Task: estimate the r2SCAN result for KCu2NbS4 (P2).
Answer: formation energy from the elements -0.99 eV per atom

Q: What does PBEsol give for trigonal U₃Na₂F₁₂ (P3, No. 143)?
A: The formation energy from the elements is -3.26 eV per atom.

Task: estimate the r2SCAN result for trigonal Pt₂Co₆H (P-3m1, No. 164).
Answer: formation energy from the elements -0.07 eV per atom

Task: estimate the PBE result for monoclinic K₃SbO₄ (P2/c, No. 13).
Answer: formation energy from the elements -1.51 eV per atom

Q: What does r2SCAN give for tetragonal Be₂PtMn (P4/mmm, No. 123)?
A: The formation energy from the elements is -0.43 eV per atom.

Task: estimate the r²SCAN+D4 result for SbAsTe3 (R3m).
Answer: formation energy from the elements -0.05 eV per atom

Q: What does LDA give for rhombohedral AgLiF₆ (R-3, No. 148)?
A: The formation energy from the elements is -1.50 eV per atom.

Task: estimate the r2SCAN result for hexagonal BeZrB (P-6m2, No. 187).
Answer: formation energy from the elements -0.63 eV per atom

Task: estimate the r2SCAN result for hexagonal GeNb₃Se₆ (P6₃/mcm, No. 193).
Answer: formation energy from the elements -0.88 eV per atom

Experiment gives K2S2O7 (C2/c) a formation enthalpy of -1986.6 kJ/mol (298 K).
Q: What does PBE give for monoclinic potassium pyrosulfate (K₂S₂O₇) (Cm, No. 8)?
A: The formation energy from the elements is -1.61 eV per atom.

Task: estimate the r²SCAN+rVV10 result for rhombohedral CuPbI₃ (R-3, No. 148).
Answer: formation energy from the elements -0.47 eV per atom

Task: estimate the r²SCAN+rVV10 result for KTl2PdCl5 (P4/mmm).
Answer: formation energy from the elements -1.27 eV per atom

Q: What does r2SCAN give for tetragonal Nb₅B₂P (P4/mbm, No. 127)?
A: The formation energy from the elements is -0.54 eV per atom.

Task: estimate the r2SCAN result for monoclinic Y₃Si₂O₆Cl₅ (C2/m, No. 12).
Answer: formation energy from the elements -3.08 eV per atom

Q: What does r2SCAN give for tetragonal TiYGe (P4/nmm, No. 129)?
A: The formation energy from the elements is -0.81 eV per atom.

Task: estimate the r²SCAN+rVV10 result for hexagonal TaCs₃Te₅ (P6₃/m, No. 176).
Answer: formation energy from the elements -0.90 eV per atom